Computed values

Crystal	System	Method	Remark	Result
BNB* → BN* + B* on Mo(321)	-	harmonic transition-state theory on RPBE//rev-vdW-DF2	a lower path, on which other bonds change too, may exist	log10 of the forward rate coefficient in s⁻¹ at 200 °C 7.8; log10 of the forward rate coefficient in s⁻¹ at 300 °C 8.7; log10 of the forward rate coefficient in s⁻¹ at 400 °C 9.4; log10 of the reverse rate constant in s⁻¹ at 300 °C, per site at unit coverages 2.8
the reaction cyclo[C(CH2CH3)CH2CH2CHCH]* → EtCpH* + H* on Rh(211)	EtCpH: 1-ethylcyclopentadiene	harmonic transition-state theory on r2SCAN+rVV10//rev-vdW-DF2	the same calculation in rev-vdW-DF2 missed its lab check on barriers; the slab's lower magnetic state isn't used	log10 of the forward rate coefficient in s⁻¹ at 200 °C 11.9; log10 of the forward rate coefficient in s⁻¹ at 300 °C 12.1; log10 of the forward rate coefficient in s⁻¹ at 400 °C 12.2; log10 of the reverse rate constant in s⁻¹ at 300 °C, per site at unit coverages 6.6
Al(CH2CHCH2)(C2H5)2* → Al(C2H5)2* + CH2CHCH2* on Al/Co-terminated CoAl(110)	-	harmonic transition-state theory on r2SCAN+rVV10//rev-vdW-DF2	the same calculation in rev-vdW-DF2 missed its lab check on barriers; a bond is so stretched that an adsorbate may be little more than its pieces; the saddle has no imaginary mode on a rigid slab; the slab's lower magnetic state isn't used	log10 of the forward rate coefficient in s⁻¹ at 200 °C 11.7; log10 of the forward rate coefficient in s⁻¹ at 300 °C 11.9; log10 of the forward rate coefficient in s⁻¹ at 400 °C 12.0
the reaction RhH(PF3)4* + H* → Rh(PF3)4* + H2* on Al/Rh-terminated RhAl(110)	-	harmonic transition-state theory on optB88-vdW//rev-vdW-DF2	the same calculation in rev-vdW-DF2 missed its lab check on barriers; the barrier may be too low, as DFT didn't follow the whole path	log10 of the forward rate coefficient in s⁻¹ per surface site at 200 °C, for unit coverages of the reactants 6.9; log10 of the forward rate coefficient in s⁻¹ per surface site at 300 °C, for unit coverages of the reactants 8.1; log10 of the forward rate coefficient in s⁻¹ per surface site at 400 °C, for unit coverages of the reactants 8.9; log10 of the reverse rate constant in s⁻¹ at 300 °C, per site at unit coverages 1.7
reaction Al(CH3CH(CH2)CH3)(EtCp)* → Al(EtCp)* + CH3CH(CH2)CH3* on Al/Ir-terminated IrAl(110)	-	harmonic transition-state theory on rev-vdW-DF2	this method missed its lab check on barriers; a much lower path may exist	log10 of the forward rate coefficient in s⁻¹ at 200 °C -3.2; log10 of the forward rate coefficient in s⁻¹ at 300 °C -0.1; log10 of the forward rate coefficient in s⁻¹ at 400 °C 2.0; log10 of the reverse rate constant in s⁻¹ at 300 °C, per site at unit coverages 0.6
the reaction Al(CH3)2Cl* → Al(CH3)Cl* + CH3* on Al/Sc-terminated Al3Sc(111)	-	harmonic transition-state theory on optB88-vdW//rev-vdW-DF2	the same calculation in rev-vdW-DF2 missed its lab check on barriers	log10 of the forward rate coefficient in s⁻¹ at 200 °C 7.0; log10 of the forward rate coefficient in s⁻¹ at 300 °C 7.9; log10 of the forward rate coefficient in s⁻¹ at 400 °C 8.5; log10 of the reverse rate constant in s⁻¹ at 300 °C, per site at unit coverages 7.4; base-10 logarithm of the reactive sticking coefficient at 300 °C 0.0
fragmentation of surface-bound Ru(cyclo[CCHCHCHCHCH])(chd) into Ru(chd) and cyclo[CCHCHCHCHCH] adsorbates on ruthenium (10-11)	chd: 1,3-cyclohexadiene	harmonic transition-state theory on r2SCAN+rVV10//rev-vdW-DF2	the same calculation in rev-vdW-DF2 missed its lab check on barriers	log10 of the forward rate coefficient in s⁻¹ at 200 °C 5.7; log10 of the forward rate coefficient in s⁻¹ at 300 °C 7.0; log10 of the forward rate coefficient in s⁻¹ at 400 °C 8.0; log10 of the reverse rate constant in s⁻¹ at 300 °C, per site at unit coverages 4.6
CNC(CH3)NCHO* → CNC(CH3)NCO* + H* on Ir(111)	-	harmonic transition-state theory on RPBE//rev-vdW-DF2	-	log10 of the forward rate coefficient in s⁻¹ at 200 °C 7.1; log10 of the forward rate coefficient in s⁻¹ at 300 °C 8.2; log10 of the forward rate coefficient in s⁻¹ at 400 °C 8.9; log10 of the reverse rate constant in s⁻¹ at 300 °C, per site at unit coverages 3.9